Simulation summary

At the rev-vdW-DF2 level, the cleavage of CH3OH* into CH3O* and H* on the (10-15) face of ruthenium predosed with 1.2 chd per square nanometre (1.69 nm² cell, chd: 1,3-cyclohexadiene) (remark: this method missed its lab check on clean surfaces' barriers; any barrier to entering the layer is left out) shows an E_TS relative to the gas-phase reactant of -0.26 eV. At the rev-vdW-DF2 level, the surface reaction IrCl(CO)3_ads → Ir(CO)3_ads + Cl_ads on Ir(111) with 5.8 × 10¹⁴ cm⁻² of preadsorbed NH (surface cell area 1.03 nm²) (remark: this method missed its lab check on clean surfaces' barriers; the saddle has no imaginary mode on a rigid slab) shows an E_TS relative to the gas-phase reactant of -2.44 eV and a difference in gas-referenced transition-state energy between the covered and clean surfaces (covered − clean) of 0.75 eV. At the rev-vdW-DF2 level, Co(CH2CHCH2)(CO)3* → Co(CH2CHCH)(CO)3* + H* on Co/Si-terminated CoSi(100) with 15.4 H/nm² preadsorbed (surface cell area 1.56 nm²) (remark: this method missed its lab check on clean surfaces' barriers) shows an E_TS relative to the gas-phase reactant of -0.06 eV and a difference in gas-referenced transition-state energy between the covered and clean surfaces (covered − clean) of 1.40 eV. According to r2SCAN+rVV10//rev-vdW-DF2, the reaction Rh(C2H4)2(Cp)* → Rh(C2H4)(Cp)* + C2H4* on Rh(211) precovered with 11.2 H per nm² (surface cell area 1.78 nm²) (remark: the same calculation in rev-vdW-DF2 missed its lab check on clean surfaces' barriers; the slab's lower magnetic state isn't used; further bonds break past the saddle) has an E_TS relative to the gas-phase reactant of -2.89 eV. At the RPBE//rev-vdW-DF2 level, Si3H8* dissociation to SiH3SiHSiH3* and H* on the Ni/Si-terminated NiSi(111) surface at a preadsorbed CO coverage of 8.6 nm⁻² (surface cell area 1.16 nm²) (remark: the barrier may be too high, as the path starts above the reactants' lowest state; the surface itself rearranges; the layer rearranges into a higher form than its reference, and a lower one may exist) shows an E_TS relative to the gas-phase reactant of 3.03 eV. At the RPBE//rev-vdW-DF2 level, the reaction Cu(P(CH3)3)(acac)* → Cu(CH3C(O)CHC(CH2)O)(P(CH3)3)* + H* on Cu(111) (acac: acetylacetonate) shows an E_TS relative to the gas-phase reactant of 1.65 eV. At the RPBE//rev-vdW-DF2 level, the surface reaction CH3OH(ads) → CH3O(ads) + H(ads) on Cp-covered Mo(321) (2.4 Cp nm⁻²) (surface cell area 1.67 nm²) (remark: the layer has a lower arrangement that the search missed; any barrier to entering the layer is left out) shows an E_TS relative to the gas-phase reactant of 0.57 eV. At the r2SCAN+rVV10//rev-vdW-DF2 level, SiH3CH3(a) → SiH2CH3(a) + H(a) on Si-terminated t-WSi2(112) predosed to a coverage of 6.4 Br atoms/nm² (surface cell area 1.24 nm²) (remark: the same calculation in rev-vdW-DF2 missed its lab check on clean surfaces' barriers; the layer has a lower arrangement that the search missed; the surface itself rearranges) shows an E_TS relative to the gas-phase reactant of 0.44 eV. At the r2SCAN+rVV10//rev-vdW-DF2 level, Si3H8* → SiH3SiHSiH3* + H* on the Si-terminated NbSi2(10-12) surface with 7.8 CH3/nm² preadsorbed (surface cell area 1.53 nm²) (remark: the same calculation in rev-vdW-DF2 missed its lab check on clean surfaces' barriers; the barrier may be too high, as the path starts above the reactants' lowest state; the surface itself rearranges; the layer rearranges into a higher form than its reference, and a lower one may exist; may include a further rebuilding of the surface) shows an E_TS relative to the gas-phase reactant of 1.11 eV. According to r2SCAN+rVV10//rev-vdW-DF2, adsorbed AlH(CH3)2 splitting into adsorbed AlH(CH3) and adsorbed CH3 on the Al-terminated (110) facet of Al3Ti, precovered with 3.6 N(CH3)2 nm⁻² (surface cell area 1.4 nm²) (remark: the same calculation in rev-vdW-DF2 missed its lab check on clean surfaces' barriers; the saddle has no imaginary mode on a rigid slab; the layer rearranges into a higher form than its reference, and a lower one may exist; any barrier to entering the layer is left out; the top lies below the separated reactants or products) has an E_TS relative to the gas-phase reactant of -1.29 eV. At the RPBE//rev-vdW-DF2 level, Si2H6* dissociation to 2 SiH3* on the Si-terminated (112) surface of tetragonal MoSi2 with 16.9 F adatoms per nm² (surface cell area 1.24 nm²) (remark: the layer has a lower arrangement that the search missed; the surface itself rearranges; the layer rearranges into a higher form than its reference, and a lower one may exist; may include a further rebuilding of the surface; only an estimate, as no saddle converged) shows an E_TS relative to the gas-phase reactant of 4.29 eV. At the r2SCAN+rVV10//rev-vdW-DF2 level, the reaction Cu(acac)2* → Cu(CH3C(O)CHC(CH2)O)(acac)* + H* on Al-terminated θ-CuAl2(001) precovered with 2.7 CH3CH(CH2)CH3 per nm² (1.83 nm² cell, acac: acetylacetonate) (remark: the same calculation in rev-vdW-DF2 missed its lab check on clean surfaces' barriers; the surface itself rearranges; the layer rearranges into a higher form than its reference, and a lower one may exist; the search may have missed a lower arrangement of the layer) shows an E_TS relative to the gas-phase reactant of -3.72 eV. At the r2SCAN+rVV10//rev-vdW-DF2 level, the reaction AlH3(N(CH3)3)* → AlH2(N(CH3)3)* + H* on Al-terminated Al3Ta(110) precovered with 7.2 Cl per nm² (surface cell area 1.4 nm²) (remark: the same calculation in rev-vdW-DF2 missed its lab check on clean surfaces' barriers; the layer has a lower arrangement that the search missed; the surface itself rearranges; may include a further rebuilding of the surface) shows an E_TS relative to the gas-phase reactant of -1.73 eV. At the optB88-vdW//rev-vdW-DF2 level, dissociation of adsorbed HCl into adsorbed Cl and H on Al-terminated RuAl(100) precovered with 5.6 Cl per nm² (surface cell area 1.07 nm²) (remark: the same calculation in rev-vdW-DF2 missed its lab check on clean surfaces' barriers; the search may have missed a lower arrangement of the layer; any barrier to entering the layer is left out) shows an E_TS relative to the gas-phase reactant of -0.38 eV. At the RPBE//rev-vdW-DF2 level, the reaction cyclo[C(CH2CH3)CH2CH2CH2CH]* → cyclo[C(CH2CH3)CH2CH2CHCH]* + H* on Co/Si-terminated CoSi2(110) shows an E_TS relative to the gas-phase reactant of 1.09 eV. At the optB88-vdW//rev-vdW-DF2 level, Si3H8(ads) → SiH3SiH2SiH2(ads) + H(ads) on HfSi(210) (Si termination, b < c < a setting) (remark: the same calculation in rev-vdW-DF2 missed its lab check) shows an E_TS relative to the gas-phase reactant of -2.00 eV. At the rev-vdW-DF2 level, the reaction Ni(CO)4* → Ni(CO)3* + CO* on Si-terminated NiSi2(111) precovered with 5.2 CO per nm² (1.15 nm² cell) (remark: this method missed its lab check on clean surfaces' barriers; the surface itself rearranges; any barrier to entering the layer is left out) shows an E_TS relative to the gas-phase reactant of -0.03 eV. According to RPBE//rev-vdW-DF2, the reaction Ti(N(CH3)2)4* → Ti(CH3NCH2)(N(CH3)2)3* + H* on Si-terminated C54-TiSi2(111) precovered with 8.8 Si per nm² (1.82 nm² cell) (remark: the search may have missed a lower arrangement of the layer) has an E_TS relative to the gas-phase reactant of 1.39 eV. At the RPBE//rev-vdW-DF2 level, the surface reaction Al(CH3CH(CH2)CH3)3* -> Al(CH3CH(CH2)CH3)2* + CH3CH(CH2)CH3* on Al3Sc(111) terminated by both Al and Sc, precovered with 5.4 I per nm² (surface cell area 2.03 nm²) (remark: the saddle has no imaginary mode on a rigid slab; any barrier to entering the layer is left out) shows an E_TS relative to the gas-phase reactant of 2.31 eV. According to RPBE//rev-vdW-DF2, SiCl4(ads) → SiCl3(ads) + Cl(ads) on Si-terminated IrSi(011), axes b < a < c, at an F precoverage of 5.1 nm⁻² (surface cell area 1.57 nm²) (remark: the barrier may be too high, as the path starts above the reactants' lowest state; the surface itself rearranges; the layer rearranges into a higher form than its reference, and a lower one may exist) has an E_TS relative to the gas-phase reactant of 3.02 eV and a difference in gas-referenced transition-state energy between the covered and clean surfaces (covered − clean) of 1.64 eV. At the RPBE//rev-vdW-DF2 level, the reaction SiH3Cl* → SiH2Cl* + H* on Si/Ti-terminated Ti5Si3(0001) (remark: the saddle has no imaginary mode on a rigid slab; the program warned about an electronic state; the barrier may be too low, as DFT didn't follow the whole path; it probably has a faster way to split) shows an E_TS relative to the gas-phase reactant of -1.34 eV. At the r2SCAN+rVV10//rev-vdW-DF2 level, the reaction Ni(iPr-amd)2* → Ni(CH3CH(CH2)NC(CH3)NCH(CH3)CH3)(iPr-amd)* + H* on Al/Ni-terminated NiAl(110) precovered with 21.9 Ni per nm² (1.64 nm² cell, iPr-amd: N,N'-diisopropylacetamidinate) (remark: the same calculation in rev-vdW-DF2 missed its lab check on clean surfaces' barriers; the barrier may be far too high, as the path may not begin at the reactant's lowest pose; the surface itself rearranges; may include the slab's own magnetism; the program warned about an electronic state) shows an E_TS relative to the gas-phase reactant of -3.57 eV.